Simulation summary

| Compound | Symmetry | Case | Functional | Remark | Specific surface energy [J m⁻²] |
|---|---|---|---|---|---|
| Sc4OsCl4 | C2/c, no. 15 | (1 1 0)-oriented surface, d_slab = 15.9 Å | PBEsol | - | 0.19 |
| CaPtGeSi2 | I4mm | (100) surface, 8.5 Å film | HSE06 | doubtful: it includes the strain energy of another functional's geometry | 0.92 |
| CaAg4Zn2 | I4/mmm, no. 139 | (1 0 1)-oriented surface, d_slab = 12.5 Å | HISS | doubtful: it includes the strain energy of another functional's geometry | 0.91 |
| Pu2Ni2Sn | P4/mbm, no. 127 | (1 0 0)-oriented surface, d_slab = 7.0 Å | HSE06 | not the ground state; doubtful: it includes the strain energy of another functional's geometry | 1.18 |